Q: What does HSE06 on r²SCAN geometries give for a Ga atom (neighbours O at 1.86, 1.90, 1.99 and 2.11 Å; nearest metal Ga at 2.92 Å; 1.92 Å from the defect) with the most spin in its sphere at an O vacancy with one H 3.1 Å away (charge 0; as H on metal; the missing O was bonded to 1 In and 2 Ga; the metals nearest to the vacant site are Ga at 1.9 Å, Ga at 2.2 Å, In at 2.2 Å, Ga at 2.6 Å and Ga at 3.5 Å) in amorphous oxide of In and Ga in the atomic ratio 1:1 (remark: not checked against measurements; a learned potential made the glass; it may ionize in a larger cell; this method's Ga and In couplings were 30 to 70% too small in two measured radicals; the isotropic part lacks core polarization; this form is never the stable one in HSE06)?
A: The ⁶⁹Ga Fermi-contact hyperfine constant is 1904 MHz, the ⁶⁹Ga principal hyperfine coupling (smallest in magnitude) is 1846 MHz, the principal ⁶⁹Ga HFCC (middle in magnitude) is 1849 MHz and the ⁶⁹Ga hyperfine principal value (largest in magnitude) is 2017 MHz.

Task: estimate the HSE06 on r²SCAN geometries result for a Ga atom (neighbours O at 1.84, 1.85, 1.86 and 1.92 Å; nearest metal Zn at 2.82 Å; 4.86 Å from the defect) at an O vacancy with one H 3.6 Å away (charge 0; as H on metal; the missing O was bonded to 1 Ga and 3 Zn; the metals nearest to the vacant site are Zn at 1.4 Å, Ga at 1.8 Å, Ga at 3.2 Å, Zn at 3.4 Å and Ga at 3.6 Å) in a-InGaZnO (In:Ga:Zn = 1:3:2) (remark: not checked against measurements; a learned potential made the glass; this method's Ga and In couplings were 30 to 70% too small in two measured radicals; the isotropic part lacks core polarization; this form is never the stable one in HSE06).
Answer: ⁶⁹Ga Fermi-contact hyperfine constant 68.4 MHz, ⁶⁹Ga principal hyperfine coupling (smallest in magnitude) 65.6 MHz, principal ⁶⁹Ga HFCC (middle in magnitude) 65.7 MHz and ⁶⁹Ga hyperfine principal value (largest in magnitude) 73.7 MHz